{"formula": "ordered Ba₀.₃₇₅Sr₀.₆₂₅Sn₂", "sg": "Pm, #6", "xc": "hybrid DFT (HSE06)", "energy of mixing ΔE_mix (reference states: BaSn₂ and SrSn₂, both in space group Pnma) [meV per atom]": 22.40}